Computed values

According to DFT-r2SCAN, Ge on Y's site next to a vacancy of Y in cubic Y2O3 in Ia-3 (charge -2, on the Y site with 6 O at 2.28 Å and the Y site with 6 O at 2.25 to 2.33 Å) has a Bader charge of Y (one atom 4.4 Å from the defect's centre) of 2.19 e, a Bader charge of Y (one atom 4.5 Å from the defect's centre) of 2.19 e, a Bader charge of Y (one atom 4.7 Å from the defect's centre) of 2.20 e and a Bader charge of Y (one atom 5.3 Å from the defect's centre) of 2.19 e.
At the harmonic transition-state theory on r2SCAN+rVV10//rev-vdW-DF2 level, the reaction C2H5* → CH3* + CH2* on Al-terminated NiAl(100) (remark: the same calculation in rev-vdW-DF2 missed its lab check on barriers) shows a log10 of the forward rate constant in s⁻¹ (200 °C) of -5.5, a log10 of the forward rate constant in s⁻¹ (300 °C) of -2.2, a log10 of the forward rate constant in s⁻¹ (400 °C) of 0.1 and a log10 of the backward rate constant in s⁻¹ (300 °C, per site at unit coverages) of -8.8.
According to PBEsol on r2SCAN geometries, Zn migration by the vacancy mechanism in MoC in P-6m2 (on Mo's site, paired with a vacancy of Mo) (remark: the same calculation in r2SCAN missed its lab check) has an activation energy of diffusion at a fixed vacancy concentration of 2.42 eV.
According to PW6B95-D3(BJ)//ωB97X-D3(BJ), the vapor-phase conversion of PtCl2(CO)2 and GeH4 into PtHCl(CO)2 and GeH3Cl by exchange of ligands (remark: not checked against measurements) has a reaction enthalpy at 298 K of -41.6 kJ/mol.
According to r2SCAN+rVV10 on rev-vdW-DF2 geometries, an ordered monolayer of the phosphonic acid C11H26NO3P (R-PO(OH)2 → RPO3H* + H*, R = 11-aminoundecyl, H* on a surface anion) on bare (10-10)-oriented GaN surface (2.43 molecules/nm², 2 per cell) (remark: this kind of calculation missed its lab check; such changes were mostly too negative; protons moved, so the layer isn't quite the equation's product) has a change in work function on coating (the step in the vacuum level, with no band bending) of 0.63 eV.
At the PBEsol on rescaled r2SCAN geometries level, C bound to the Ir vacancy in IrO2 in P4_2/mnm, #136 (remark: not checked against measurements) shows a log10 of the vacancies per host atom needed to trap half of the C (100 °C) of -60.0, a log10 of the vacancies per host atom needed to trap half of the C (400 °C) of -33.4 and a log10 of the vacancies per host atom needed to trap half of the C (800 °C) of -21.0.
According to rev-vdW-DF2//r2SCAN+rVV10, SiMe3F adsorbed on bare monoclinic HfO2(-111) (coverage 0.76 × 10¹⁴ cm⁻², molecular state) (remark: not checked against measurements; at best metastable, as a reacted form is lower in r2SCAN+rVV10) has an adsorption energy (negative if bound) of -0.88 eV.
According to rev-vdW-DF2, MoOCl4 adsorbed on the Mo(321) surface precovered with 5.4 × 10^14 Al atoms/cm² (cell cross-section 1.11 nm^2) (remark: an adsorbed state may be short-lived; it may split as it lands) has a Mo-O bond length within the adsorbate of 2.11 Å.
At the r2SCAN on HSE06 geometries level, a W_Hf-Ga_Hf pair in HfZrO4 in Pc, #7 (polar orthorhombic phase, Hf and Zr in alternate (001) planes, charge -1, spin 1, about C1 symmetry, nucleus: O with 1 Ga at 2.07 Å, 1 W at 2.17 Å and 2 Zr at 2.17 to 2.31 Å, 2.17 Å from the atom with the most spin) shows a quadrupole coupling eQVzz/h of ¹⁷O of -1.92 MHz and a net spin on the atom (in its Voronoi cell) of 0.045 electrons.
According to DFT-r2SCAN, C on As's site next to interstitial H in zinc-blende AlAs in F-43m (charge -2, C2v symmetry, local vibrational mode: the 8th highest of 14, mostly of atoms other than the defect's H and C, in a phonon gap) (remark: its lab check passed, but had no case like this) has a harmonic wavenumber of 308 cm-1.
According to r2SCAN+rVV10 on rescaled r2SCAN geometries, F trapped at a vacancy in V in Im-3m (vacancies in equilibrium, under 1 bar of F2, if no compound forms) (remark: not checked against measurements; run without spin, though r2SCAN would give the crystal moments; beyond the dilute limit, so only a formal value) has a log10 of the solubility in F atoms per host atom (100 °C) of 12.5, a log10 of the solubility in F atoms per host atom (400 °C) of 5.3 and a log10 of the solubility in F atoms per host atom (800 °C) of 2.1.
At the r2SCAN+rVV10 level, the reaction Al-N + H2 → Al-H + H-N of one molecule with one Al-N bond in Al3O3N (amorphous) (in the product, attacked Al[1O, 3N] on a representative 1.89 Å bond, leaving N[4Al] at 82°, 88°, 114° to the bond) (remark: a learned potential made the glass; other bonds change too; the attacked bond doesn't fully break) shows a Bader charge of the attacked Al of 2.43 e, a Bader charge of the leaving N of -2.01 e, a Bader charge of the molecule's attacking H of -0.80 e and a Bader charge of the transferred H of 0.40 e.
According to HSE06 on r2SCAN geometries, an O atom (neighbours Ga at 1.84 Å (which has 4 O), Ga at 1.97 Å (5 O), Zn at 2.03 Å (5 O), In at 2.64 Å (5 O); 2.25 Å from the defect) at an O vacancy (charge +2; the missing O was bonded to 1 In and 2 Ga; nearest metals Ga at 2.0 Å, In at 2.6 Å, Zn at 2.8 Å, Ga at 2.8 Å and Ga at 3.2 Å) in InGaZnO4 in a low-density amorphous state at 5.24 g/cm³ (remark: such values missed their lab check; a learned potential made the glass; includes a lasting rearrangement of the glass) has a quadrupole coupling C_Q of ¹⁷O of -3.53 MHz and a field-gradient asymmetry η of 0.68.
At the HSE06 on r2SCAN geometries level, an In atom (neighbours O at 2.09, 2.14, 2.14, 2.17 and 2.26 Å; nearest metal Ga at 3.07 Å; 6.3 Å from the defect) at an O vacancy holding one H (charge 0; as H on metal; the missing O was bonded to 2 In and 2 Ga; nearest metals Ga at 1.8 Å, In at 2.0 Å, In at 2.3 Å, Ga at 2.5 Å and Ga at 3.7 Å) in amorphous indium gallium oxide with an atomic In:Ga ratio of 1:2 (remark: a learned potential made the glass; it may ionize in a larger cell; this form is never the stable one in HSE06) shows a net s spin on the atom (in its PAW sphere) of 0.001 electrons, a net p spin on the atom (in its PAW sphere) of 0.000 electrons and a net d spin on the atom (in its PAW sphere) of 0.000 electrons.
According to optB88-vdW on rev-vdW-DF2 geometries, an ordered monolayer of the phosphonic acid C6H7O3P (R-PO(OH)2 → RPO3* + H2, R = phenyl) on bare Ni(111) (3.85 molecules per nm², 2 per cell) (remark: not checked against measurements; noisy by about 0.05 eV) has a work function of the uncoated surface of 5.38 eV.
At the rev-vdW-DF2//r2SCAN+rVV10 level, the etch step Cl(g) → Cl (on its neighbour Si), with none of the surface's bonds parted (the first reaction of Cl• near the Si-Si back bond of (*Si)2(*SiCl)SiCl; doped with As; As in place of a subsurface Si, two bonds from the site) on Si(100)-(2×1), with one Cl on each dimer atom (1.18 nm² cell) (remark: r2SCAN+rVV10 missed its lab check on barriers; a lower path may exist; another bond may react more easily; semilocal DFT tends to lower or remove radicals' barriers; the etchant has already bound at the start; the saddle may be that of another motion) shows an activation barrier (from the start of the path) of 0.01 eV.